Simulation summary

Q: What does DFT-r2SCAN give for hexagonal Y$_{3}$Mg$_{3}$CuZnGa (P-6, #174)?
A: The 4d-projected local density of states at the Fermi level per eV per yttrium atom is 1.25, the 3d-projected local density of states at the Fermi level per eV per copper atom is 0.057, the 3d-projected local density of states at the Fermi level per eV per zinc atom is 0.012, the 4s-projected local density of states at the Fermi level per eV per gallium atom is 0.025 and the 4p-projected local density of states at the Fermi level per eV per gallium atom is 0.38.

Q: What does r2SCAN+rVV10 give for monoclinic BiPdIn$_{2}$S$_{6}$ (P2$_{1}$/m, #11)?
A: The 6s-projected local density of states at the Fermi level per eV per bismuth atom is 0.00, the 6p-projected local density of states at the Fermi level per eV per bismuth atom is 0.003, the 4d-projected local density of states at the Fermi level per eV per palladium atom is 0.29, the 5s-projected local density of states at the Fermi level per eV per indium atom is 0.002, the 5p-projected local density of states at the Fermi level per eV per indium atom is 0.004 and the 3p-projected local density of states at the Fermi level per eV per sulfur atom is 0.090.

Q: What does DFT-r2SCAN give for La4COS2 (P2/m)?
A: The 5d-projected local density of states at the Fermi level per eV per lanthanum atom is 0.59, the 4f-projected local density of states at the Fermi level per eV per lanthanum atom is 0.095, the 2p-projected local density of states at the Fermi level per eV per carbon atom is 0.12, the 2p-projected local density of states at the Fermi level per eV per oxygen atom is 0.037 and the 3p-projected local density of states at the Fermi level per eV per sulfur atom is 0.061.

Task: estimate the r2SCAN+rVV10 result for monoclinic Ta$_{2}$NiTe$_{6}$ (C2/m, #12).
Answer: 3d-projected local density of states at the Fermi level per eV per nickel atom 0.26, 5d-projected local density of states at the Fermi level per eV per tantalum atom 0.56, 5s-projected local density of states at the Fermi level per eV per tellurium atom 0.006 and 5p-projected local density of states at the Fermi level per eV per tellurium atom 0.16